First-principles data

Task: estimate the ωB97M-V//r2SCAN+rVV10 result for the reaction MoO2Br2 → MoO2Br* + Br* at a full inhibitor layer of acetylacetone (enol) (bound by Hacac + OH* → C5H7O2* + H2O; 3.6 per nm²), less one molecule per cell, on amorphous Al₂O₃ surface with an OH density of 7.2 nm⁻² (1.11 nm² supercell) (remark: not checked against measurements; a product has no bond to the surface, and might desorb; one patch of a glass that a learned potential made; the slab has a lower form).
Answer: energy change of reaction from isolated reactants to adsorbed products -1.26 eV

Task: estimate the optB88-vdW//rev-vdW-DF2 result for the reaction CH2CHCH2* + O* → CH2CHCH* + OH* on Co(0001) (remark: not checked against measurements).
Answer: ΔE_rxn (species adsorbed separately) 0.33 eV

Q: What does optB88-vdW//rev-vdW-DF2 give for the formation of HF* and Al* from AlF* and H* on Mo(111) (remark: this method puts whole depositions too far uphill)?
A: The ΔE_rxn (species adsorbed separately) is 1.78 eV.

Q: What does r2SCAN+rVV10//rev-vdW-DF2 give for Cl–H bond scission in adsorbed HCl to give adatoms on iodine-precovered Rh(111) (6.0 I atoms/nm²) (surface cell area 1.01 nm²) (remark: not checked against measurements; the slab's lower magnetic state isn't used)?
A: The ΔE_rxn (species adsorbed separately) is -0.81 eV.